amorphous SiO2 surface at a coverage of 4.1 OH per nm², C atom (in C12H33HfN4; bonded to 3 H and N; C-N 1.48 Å) of reacted Hf(NEtMe)4 (turned into C12H33HfN4 (with H from the slab, on O)), surface concentration Γ = 0.69 nm⁻² by PBEsol ΔSCF on r²SCAN+rVV10 geometries (remark: its lab check passed, but had no case like this; one small patch, and a learned potential made the glass; the surface is metastable, as it has a lower form; other products may be lower) => core-level C 1s binding energy (from the vacuum level of the adsorbate-free surface, calibrated to one measured line) 290.55 eV